Computed values

C14 Laves phase Re2Zr
functional: PBEsol
logarithmically averaged phonon energy ħω_log: 14.2 meV
λL (clean limit): 67 nm
superconducting coherence length in the clean limit: 32 nm
relative spread of the superconducting gap Δk across the Fermi surface: 25 %
λ⟨ω²⟩: 220 meV²

Be2CuLi in Fm-3m
functional: PBEsol
logarithmically averaged phonon energy ħω_log: 31.8 meV
λL (clean limit): 26 nm
superconducting coherence length in the clean limit: 691 nm
relative spread of the superconducting gap Δk across the Fermi surface: 22 %
λ⟨ω²⟩: 747 meV²

GaRu2Zr in Fm-3m
functional: PBEsol
logarithmically averaged phonon energy ħω_log: 17.8 meV
λL (clean limit): 50 nm
superconducting coherence length in the clean limit: 582 nm
λ⟨ω²⟩: 168 meV²

CaPdAlSi in Cmcm
functional: PBEsol
logarithmically averaged phonon energy ħω_log: 14.5 meV
λL (clean limit): 46 nm
superconducting coherence length in the clean limit: 837 nm
λ⟨ω²⟩: 210 meV²

AuHgRa2 in Fm-3m
functional: PBEsol
logarithmically averaged phonon energy ħω_log: 5.2 meV
λL (clean limit): 50 nm
superconducting coherence length in the clean limit: 277 nm
relative spread of the superconducting gap Δk across the Fermi surface: 30 %
λ⟨ω²⟩: 25 meV²

B2 MgRh
functional: PBEsol
logarithmically averaged phonon energy ħω_log: 13.7 meV
λ⟨ω²⟩: 55 meV²
Bc(0 K): 0 mT

HgIn3 in R-3m
functional: PBEsol
logarithmically averaged phonon energy ħω_log: 4.0 meV
λL (clean limit): 31 nm
superconducting coherence length in the clean limit: 165 nm
relative spread of the superconducting gap Δk across the Fermi surface: 23 %
λ⟨ω²⟩: 53 meV²

ordered LiSn0.5Ge0.5 in P4/mmm
functional: PBEsol
logarithmically averaged phonon energy ħω_log: 13.7 meV
λL (clean limit): 29 nm
superconducting coherence length in the clean limit: 489 nm
relative spread of the superconducting gap Δk across the Fermi surface: 32 %
λ⟨ω²⟩: 192 meV²

N3Nb2 in P-4m2
functional: PBEsol
logarithmically averaged phonon energy ħω_log: 33.5 meV
λL (clean limit): 67 nm
superconducting coherence length in the clean limit: 86 nm
relative spread of the superconducting gap Δk across the Fermi surface: 25 %
λ⟨ω²⟩: 1022 meV²

MgPb2TlY2 in Immm
functional: PBEsol
logarithmically averaged phonon energy ħω_log: 9.2 meV
λL (clean limit): 63 nm
superconducting coherence length in the clean limit: 3564 nm
λ⟨ω²⟩: 58 meV²

BeCaRh6Si3 in P-6m2
functional: PBEsol
logarithmically averaged phonon energy ħω_log: 20.2 meV
λ⟨ω²⟩: 169 meV²

MoTi2 in P-3m1
functional: PBEsol
logarithmically averaged phonon energy ħω_log: 17.8 meV
λL (clean limit): 56 nm
superconducting coherence length in the clean limit: 25 nm
relative spread of the superconducting gap Δk across the Fermi surface: 40 %
λ⟨ω²⟩: 369 meV²

BaPdSb2 in Cmcm
functional: PBEsol
logarithmically averaged phonon energy ħω_log: 8.9 meV
λ⟨ω²⟩: 42 meV²

TiTe (titanium monotelluride) in P4/nmm
functional: PBEsol
logarithmically averaged phonon energy ħω_log: 14.1 meV
λ⟨ω²⟩: 118 meV²

AlCuLi2 in R-3m
functional: PBEsol
logarithmically averaged phonon energy ħω_log: 22.4 meV
λ⟨ω²⟩: 300 meV²

LiN in I-4m2
functional: PBEsol
logarithmically averaged phonon energy ħω_log: 33.9 meV
λ⟨ω²⟩: 619 meV²

AgBaH3 in Pm-3m
functional: PBEsol
logarithmically averaged phonon energy ħω_log: 40.3 meV
λL (clean limit): 103 nm
superconducting coherence length in the clean limit: 181 nm
relative spread of the superconducting gap Δk across the Fermi surface: 75 %
λ⟨ω²⟩: 1454 meV²

InRu2Sc in Fm-3m
functional: PBEsol
logarithmically averaged phonon energy ħω_log: 12.6 meV
λL (clean limit): 53 nm
superconducting coherence length in the clean limit: 55 nm
relative spread of the superconducting gap Δk across the Fermi surface: 37 %
λ⟨ω²⟩: 178 meV²

H8Rh2Ru in P4/mmm
functional: r2SCAN
logarithmically averaged phonon energy ħω_log: 33.9 meV
r2SCAN-calculated λ × mean-squared phonon energy: 676 meV²

AgBiIn4Na in P4/mmm
functional: PBEsol
logarithmically averaged phonon energy ħω_log: 4.6 meV
λL (clean limit): 49 nm
superconducting coherence length in the clean limit: 166 nm
relative spread of the superconducting gap Δk across the Fermi surface: 26 %
λ⟨ω²⟩: 49 meV²

As2CuLi4 in R3m
functional: PBEsol
logarithmically averaged phonon energy ħω_log: 19.0 meV
λ⟨ω²⟩: 197 meV²
Bc(0 K): 0 mT

Ba2Hg in I4/mmm
functional: PBEsol
logarithmically averaged phonon energy ħω_log: 6.1 meV
λL (clean limit): 65 nm
superconducting coherence length in the clean limit: 1568 nm
λ⟨ω²⟩: 22 meV²

Al3Pd2Y in P6/mmm
functional: PBEsol
logarithmically averaged phonon energy ħω_log: 16.5 meV
λL (clean limit): 45 nm
superconducting coherence length in the clean limit: 1589 nm
λ⟨ω²⟩: 167 meV²

CuAl2-type CuIn2
functional: PBEsol
logarithmically averaged phonon energy ħω_log: 10.2 meV
λL (clean limit): 26 nm
superconducting coherence length in the clean limit: 2384 nm
λ⟨ω²⟩: 66 meV²